Computed values

compound; space group; functional; effective mass of electrons [m0]
Sn3N4; No. 220; RPBE; 0.13